the gas-phase abstraction TaH3Cp2 + OH → TaH2Cp2 + H2O was studied in ωB97X-D3(BJ), where its Hirshfeld stockholder charge on the first product's tantalum atom equals 0.26 e, its length of the newly formed O–H bond in the second product equals 0.96 Å, its Mayer bond order between the newly bonded O and H atoms in the second product equals 1.00 and its Hirshfeld atomic charge of O in the second reaction product equals -0.33 e.